First-principles data

Formula	Symmetry	System	Theory	Remark	Result
the L12 Al3Sc(111) / 8.1 B atoms per nm² / L12 Al3Sc(111) junction	-	listed from the bottom up, close-packed rows parallel, the two leads aligned	r2SCAN	this method missed its lab check; an idealized interface; a lower structure may exist	W_sep at the weakest cut 2.29 J m⁻²
hydrogenated amorphous silicon carbonitride (SiCN:H) with 21% H (modelled as Si46N32C26H28)	-	reaction Si-N + HF → Si-F + H-N of one molecule with one Si-N bond, at one 1.73 Å bond picked as typical, with the attacked Si bonded to 2 N and 2 C, and the leaving N to 3 Si at angles of 121° and 122° to the bond	rev-vdW-DF2 on r²SCAN+rVV10 geometries	not checked against measurements; the glass is a bond-switching model; this glass's gap and easiest reactions may be those of defects	initial-state energy (molecule next to the bond) referenced to the free gas and the bare glass -0.30 eV
monoclinic ZrO2	P2_1/c	nearest-neighbor La_Zr–H_i pair, charge 0, C1 symmetry, local vibrational mode: the 2nd highest of 2, a bend or wag of H across its bond to O	r2SCAN	the structure may be metastable in r2SCAN	vibrational frequency in the harmonic approximation 1101 cm-1; ω_harm (¹⁶O→¹⁸O, one O at 0.98 Å from defect H) 1099 cm-1
BH2OH/Ru(0001)	-	-	RPBE//rev-vdW-DF2	the same calculation in rev-vdW-DF2 missed its lab check	adsorption energy E_ads (negative = bound) -1.35 eV; formation energy taking BH3(g), H2O(g) and H2(g) as reference states -2.65 eV
Si2N2O	Cmc21	P on Si's site next to interstitial H, charge +1, spin 1/2, about C1 symmetry, nucleus: P with 1 O at 1.55 Å and 3 N at 1.64 Å, part of the defect, 3.09 Å from the atom with the most spin	HSE06	this charge is never the stable one	∫(ρ↑ − ρ↓) dV over the atom's Voronoi cell 0.000 electrons
monoclinic HfO2(-111) hydroxylated to 2.3 bridged and 2.3 terminal OH groups/nm²	-	O atom (bonded to P, and to Hf of the surface) of intact adsorbed BuPO3H2, surface coverage 0.76 nm⁻²	PBEsol ΔSCF on r²SCAN+rVV10 geometries	its lab check passed, but had no case like this; at best metastable, as a reacted form is lower	O 1s core-level binding energy (CLBE, from the surface's pre-adsorption vacuum level, aligned to one measured peak) 536.46 eV; XPS chemical shift of O 1s from the substrate component 1.11 eV
coherent, periodic multilayer of rock-salt-type MgO and BeO with layers parallel to (110)	-	alternating 3 and 1 cation layers, zero stress, space group Pm	HSE06 on r²SCAN+rVV10 geometries	not checked against measurements	theoretical bandgap energy 6.63 eV
cleavage of bromine from surface-bound SiBr2I, with SiBrI and Br both staying adsorbed, on Mo5Si3(110) terminated by silicon	-	-	harmonic transition-state theory on r²SCAN+rVV10//rev-vdW-DF2	the same calculation in rev-vdW-DF2 missed its lab check on barriers; the saddle has no imaginary mode on a rigid slab	base-10 logarithm of the forward reaction rate constant in s⁻¹ at 200 °C 9.8; base-10 logarithm of the forward reaction rate constant in s⁻¹ at 300 °C 10.3; base-10 logarithm of the forward reaction rate constant in s⁻¹ at 400 °C 10.6; lg(k_rev/s⁻¹) at 300 °C, site-normalised, unit coverages 0.5
amorphous Al2O3 surface bearing 7.2 OH groups per nm²	-	reaction O-H* + RuCpEt(CO)2 → O-RuEt(CO)2* + CpH (RuCpEt(CO)2 = dicarbonyl(cyclopentadienyl)(ethyl)ruthenium), in-plane cell area 1.11 nm²	r²SCAN+rVV10	not checked against measurements; one patch of a glass that a learned potential made; the slab has a lower form	reaction energy to the adsorbed products, relative to the separated reactants -0.44 eV; ΔE_rxn (separated reactants → separated products) -0.25 eV; gaseous product desorption energy 0.18 eV
gas-phase dissociation AlHMe2⁺ → AlHMe + CH3⁺	-	-	ωB97M-V//ωB97X-D3(BJ)	not checked against measurements	energy change on dissociation at 0 K 4.16 eV
perovskite (SrTiO3)_4 containing 1 Sr-site La and 1 Ti-site Al	-	lowest arrangement found, (001) film clamped to the lattice of SrMoO3, space group P1, pseudocubic axes a ≤ b, single domain at 0 K and fixed strain	LDA	the same calculation in r2SCAN+rVV10 missed its lab check; for one orientation of the dopants; the cell is polar, so this may be a frozen ferroelectric's response; omits the quantum motion that keeps real SrTiO3 non-polar	through-thickness large-signal dielectric constant κ for a ±1 MV/cm field swing 46.6; induced out-of-plane polarisation at a field of 1 MV/cm, in the stiffer sense 4.01 μC/cm²; energy-storage density W at 1 MV/cm normal to the film in the stiffer sense 1.99 J/cm³
gas-phase dissociation Me-amd⁻ → CH3NCNCH3 + CH3⁻	-	parent molecule: the neutral radical of the N,N'-dimethylacetamidinato ligand	ωB97M-V//ωB97X-D3(BJ)	not checked against measurements	energy change on dissociation at 0 K 2.79 eV
alpha-quartz SiO2	P3221	As on Si's site next to Mg on Si's site, charge 0, spin 1/2, about C1 symmetry, nucleus: As with 4 O at 1.62 to 1.70 Å, part of the defect, 4.19 Å from the atom with the most spin	r²SCAN on HSE06 geometries	HSE06, which gave the structure, may spread the hole too far; the isotropic part lacks core polarization; in a test radical the isotropic part was over 25% off the all-electron value	⁷⁵As isotropic hyperfine coupling constant a_iso -2.59 MHz; axial component T of the As-75 hyperfine tensor (A∥ = a_iso + 2T) 0.11 MHz
GaN (P63mc) with Te on 2.78% of the N sites (1.2×10²¹ cm⁻³)	-	periodic array of neutral dopants, at the undoped r2SCAN lattice, no spin-orbit coupling	TASK on r²SCAN geometries	not checked against measurements	εF − εc for rigid undoped-host bands at matched electron concentration 1.325 eV; density of states at the Fermi energy for a rigid-band model of the pristine host with equal electron density 2e+21 per eV per cm³
alpha-W	-	Y_W	PBEsol	this method missed its lab check	diagonal component of the isotropic elastic dipole tensor, P11 = P22 = P33 (positive for lattice expansion) 12.6 eV
Si0.5Ge0.5(100)-2×1 capped with one F per dimer atom	-	etch step (*Si)GeF3 + *Si-F → *Si + *Si + GeF4(g) (GeF4 leaving, with a neighbour's F; once the site has reacted with 2 F2), site with one Ge atom initially bonded to three F (1.70, 1.74, 1.75 Å) and one Si (2.38 Å), 1.22 nm² surface cell	rev-vdW-DF2//r²SCAN+rVV10	r2SCAN+rVV10 missed its lab check on desorption; one random arrangement of the alloy; other bonds change too	overall reaction energy to the desorbed products 2.16 eV; energy change on desorption of the gaseous product 0.37 eV
gas-phase reaction GaBr3 → GaBr2 + Br	-	-	a collision-limit estimate on r²SCAN-D4//PBE0-D3(BJ)	not checked against measurements	log10(k∞,max/s⁻¹) at 200 °C -19.6; log10(k∞,max/s⁻¹) at 300 °C -13.2; log10(k∞,max/s⁻¹) at 400 °C -8.7
gaseous Ti(NEtMe)	-	name: (ethylmethylamido)titanium	binary-encounter-Bethe (BEB) theory on Hartree-Fock orbitals with an ωB97M-V threshold	not checked against measurements; Hartree-Fock's electronic state may differ from DFT's; a ground state's spin is unsure	Maxwellian electron-impact ionization rate coefficient at Te = 2 eV 2.3e-15 m³/s; Maxwellian electron-impact ionization rate coefficient at Te = 3 eV 9.4e-15 m³/s; Maxwellian electron-impact ionization rate coefficient at Te = 5 eV 3.6e-14 m³/s; Maxwellian electron-impact ionization rate coefficient at Te = 10 eV 1.3e-13 m³/s
amorphous GeS2	-	one He atom, at one cell's bottleneck, in a ring of 9 Ge and 9 S atoms, centred 2.38 Å from the nearest atom of the undisturbed glass, closest contact He to S 2.76 Å	r²SCAN on r²SCAN+rVV10 geometries	not checked against measurements; a learned potential made the glass	bottleneck energy of the easiest permeation path through the glass, relative to the permeant in vacuum 0.29 eV; activation energy for diffusion, from the most stable site to the top of the easiest path through the glass 0.28 eV
borophosphosilicate glass (Si28B6P4O75, B:P:Si = 3:2:14)	-	one CO2 molecule	transition-state theory on PBE0-D3(BJ) on r²SCAN+rVV10 geometries	not checked against measurements; the glass is a bond-switching model; may hold only below about 10^4 Pa; uncertain by an order of magnitude or more; a real film may be far more permeable	median log10 gas permeability over 5 cells (mol·m⁻¹·s⁻¹·Pa⁻¹, dilute limit, 25 °C) -33.3
hexagonal GaN	-	Pt_Ga, S = 3/2 center, net charge 0, symmetry ~C3v	DD-PBE0 on HSE06 geometries	-	total net spin on gallium atoms 0.12 electrons; total net spin on nitrogen atoms 1.35 electrons; total net spin on platinum atoms 1.53 electrons
β-Ga2O3	-	Mn_Ga, on Ga bonded to 6 O at 2.00 Å on average, magnetization 4 μB per cell at charge 0 and 5 μB per cell at charge -1	HSE06	the host also self-traps holes; such barriers missed their lab check, and real ones can be far lower	Marcus barrier height for hole trapping at the defect with charge -1 0.68 eV
gaseous RhCp2⁻	-	anion of: bis(cyclopentadienyl)rhodium	ωB97M-V//ωB97X-D3(BJ)	-	spin multiplicity of the ground state 3
aqueous Si-N acid hydrolysis of Si(NHSiH3)(NH2)2-NHSiH3 (SiN cluster model) with H3O⁺	-	3 added explicit waters, c(etchant) = 1 mol/L, along the associative path	ωB97M-V/C-PCM//B3LYP-D4	this method missed its lab check; probably overstates the barrier, as another protonated group would leave first; ωB97M-V's Si-N barriers are far below those from measured etch rates	Gibbs free energy barrier at 25 °C (largest rise from the reactants or any preceding minimum) 65.9 kJ mol⁻¹; log10 k (Eyring, per bond, k in s⁻¹, 25 °C, 1 M etchant) 1.2
NiAl	Pm-3m	vacancy-mediated migration of Rh, Ni-site substitutional–vacancy pair, vacancy also on the Ni site	r2SCAN	this method missed its lab check	Ea for diffusion at constant cv 3.15 eV
a-In–Ga–Zn–O with cation ratio In:Ga:Zn = 2:1:3	-	O atom (bonded to 1 Ga and 3 Zn at 1.83 to 2.19 Å), melt-quench model no. 1, without defects	r2SCAN	such values missed their lab check; a learned potential made the glass	NQCC C_Q for ¹⁷O -4.49 MHz; asymmetry ηQ of the quadrupole coupling tensor 0.52
the gas-phase dissociative electron attachment e⁻ + GaMe2(OH2) → GaMe(OH2) + CH3⁻	-	-	CCSD(T)//ωB97X-D3(BJ)	not checked against measurements	thermodynamic energy threshold E_thr at 0 K 1.41 eV
reaction AlH(iPr-amd)* → Al(iPr-amd)* + H* on Cu(111)	-	iPr-amd: N,N'-diisopropylacetamidinate	RPBE//rev-vdW-DF2	this method puts whole depositions too far uphill	reaction energy with each species adsorbed separately -0.09 eV
YNiIn2	Cmcm	r2SCAN cell and atomic positions, with b > c > a	r²SCAN + Boltzmann transport with a constant mean free path	this method missed its lab check	nH(295 K) from the magnitude of the mean Hall coefficient 1.74 ×10²² cm⁻³; 295 K Hall mobility per nm of MFP 1.87 cm² V⁻¹ s⁻¹
half-Heusler MgCuSn	-	-	LAK	not checked against measurements	ballistic-limit conductance per cross-sectional area, current crossing the (001) plane 0.702 ×10¹⁵ S/m²; ballistic-limit conductance per cross-sectional area, current crossing the (110) plane 0.686 ×10¹⁵ S/m²; ballistic-limit conductance per cross-sectional area, current crossing the (111) plane 0.713 ×10¹⁵ S/m²; orientation-averaged ballistic conductance per unit area 0.701 ×10¹⁵ S/m²
a-In–Ga–Zn–O with cation ratio In:Ga:Zn = 5:1:6	-	O atom (bonded to 2 In and 1 Ga at 1.87 to 2.21 Å), melt-quench model no. 1, without defects	LAK on r²SCAN geometries	such values missed their lab check; a learned potential made the glass; the sign means little, as η is near 1	NQCC C_Q for ¹⁷O -2.08 MHz
HfO2/SiO2 on Si(001)	-	O atom (bonded to 1 Si at 1.66 Å and 1 Hf at 1.99 Å with an angle of 130°; 2.7 Å from the defect's centre; 2.6 Å into the amorphous SiO2 from the SiO2/HfO2 interface nearest the channel's lower face) at an O vacancy (charge 0; 2.2 Å into the amorphous SiO2 from the Si/SiO2 interface at the channel's lower face) in a stack	PBEsol ΔSCF on HSE06 geometries	atoms' shifts narrowly missed their lab check; one small model of the interface	O 1s core-level shift relative to the same atom in the defect-free structure -0.23 eV; O 1s chemical shift due to initial-state effects, relative to the same atom in the defect-free system -0.05 eV; screening part of the defect-induced O 1s core-level shift (same atom, with vs. without the defect) -0.18 eV